DFT-HSE06 gives Li replacing Zr in baddeleyite (ZrO₂) (charge -2, spin 1/2, about C1 symmetry, nucleus: O with 2 Zr at 1.96 to 1.99 Å and 1 Li at 2.15 Å, 2.82 Å from the atom with the most spin) (remark: this charge is never the stable one) a principal component of A(¹⁷O) with the smallest absolute value of 0.09 MHz, a principal component of A(¹⁷O) with the second-largest magnitude of 0.19 MHz, a ¹⁷O HFC principal value Aii (greatest in magnitude) of -9.32 MHz and a core correction A1c to the ¹⁷O Fermi-contact hyperfine coupling of 2.41 MHz.

DFT-HSE06 predicts that the Zr–C complex (Zr_Si–C_O) in alpha-quartz SiO₂ [No. 154] (charge +1, spin 1/2, about C1 symmetry, nucleus: O with 2 Si at 1.60 to 1.62 Å, 2.88 Å from the atom with the most spin) (remark: a lower, rearranged state exists) has a principal component of A(¹⁷O) with the smallest absolute value of -2.73 MHz, a principal component of A(¹⁷O) with the second-largest magnitude of -2.92 MHz, a ¹⁷O HFC principal value Aii (greatest in magnitude) of -13.6 MHz and a core correction A1c to the ¹⁷O Fermi-contact hyperfine coupling of 2.67 MHz.

DFT-HSE06 gives the Zn–Mg complex (Zn_Al–Mg_Al) in α-Al₂O₃ [No. 167] (charge 0, spin 1, about C1 symmetry, nucleus: O with 3 Al at 1.87 to 2.00 Å and 1 Zn at 2.05 Å, 2.63 Å from the atom with the most spin) a principal component of A(¹⁷O) with the smallest absolute value of 3.06 MHz, a principal component of A(¹⁷O) with the second-largest magnitude of 3.34 MHz, a ¹⁷O HFC principal value Aii (greatest in magnitude) of -39.3 MHz and a core correction A1c to the ¹⁷O Fermi-contact hyperfine coupling of 11.8 MHz.

DFT-HSE06 predicts that the Sc–C complex (Sc_Hf–C_O) in monoclinic HfO₂ (charge 0, spin 1/2, on the O site with 3 Hf at a mean 2.08 Å, about C1 symmetry, nucleus: O with 4 Hf at 2.11 to 2.27 Å, 2.55 Å from the atom with the most spin) has a principal component of A(¹⁷O) with the smallest absolute value of -9.27 MHz, a principal component of A(¹⁷O) with the second-largest magnitude of -9.37 MHz, a ¹⁷O HFC principal value Aii (greatest in magnitude) of -21.9 MHz and a core correction A1c to the ¹⁷O Fermi-contact hyperfine coupling of 2.91 MHz.